Calculated properties

Q: What does the Bethe-Salpeter equation for an X-ray absorption spectrum (on r2SCAN's bands) give for Cs3F16O2P3 in #2?
A: The X-ray absorption cross section at the first maximum of the oxygen K edge from the Bethe–Salpeter equation is 5.62 Mb.

Q: What does the Bethe-Salpeter equation for an X-ray absorption spectrum (on r2SCAN's bands) give for F6NOP in #199 (element: O)?
A: The X-ray absorption cross section at the first maximum of the oxygen K edge from the Bethe–Salpeter equation is 10.47 Mb.

Task: estimate the the Bethe-Salpeter equation for an X-ray absorption spectrum (on r2SCAN's bands) result for Si2OS3 in P-31m.
Answer: X-ray absorption cross section at the first maximum of the oxygen K edge from the Bethe–Salpeter equation 2.64 Mb

Task: estimate the the Bethe-Salpeter equation for an X-ray absorption spectrum (on r2SCAN's bands) result for Ag6SiO4(SO4) in I41/amd (remark: at one of O's 2 sites).
Answer: X-ray absorption cross section at the first maximum of the oxygen K edge from the Bethe–Salpeter equation 0.89 Mb

Q: What does the Bethe-Salpeter equation for an X-ray absorption spectrum (on r2SCAN's bands) give for F5KOP in #2?
A: The X-ray absorption cross section at the first maximum of the oxygen K edge from the Bethe–Salpeter equation is 5.69 Mb.

Task: estimate the the Bethe-Salpeter equation for an X-ray absorption spectrum (on r2SCAN's bands) result for F6NNbO2 in #65.
Answer: X-ray absorption cross section at the first maximum of the oxygen K edge from the Bethe–Salpeter equation 7.66 Mb

Q: What does the Bethe-Salpeter equation for an X-ray absorption spectrum (on r2SCAN's bands) give for CuF4NO in #108?
A: The X-ray absorption cross section at the first maximum of the oxygen K edge from the Bethe–Salpeter equation is 9.93 Mb.

Q: What does the Bethe-Salpeter equation for an X-ray absorption spectrum (on r2SCAN's bands) give for Be5F12LiNO in #1?
A: The X-ray absorption cross section at the first maximum of the oxygen K edge from the Bethe–Salpeter equation is 8.55 Mb.

Task: estimate the the Bethe-Salpeter equation for an X-ray absorption spectrum (on r2SCAN's bands) result for Cs3F10KNa2O2Y2 in #71.
Answer: X-ray absorption cross section at the first maximum of the oxygen K edge from the Bethe–Salpeter equation 5.84 Mb

Task: estimate the the Bethe-Salpeter equation for an X-ray absorption spectrum (on r2SCAN's bands) result for Cs2F4HfO2 in #5.
Answer: X-ray absorption cross section at the first maximum of the oxygen K edge from the Bethe–Salpeter equation 5.80 Mb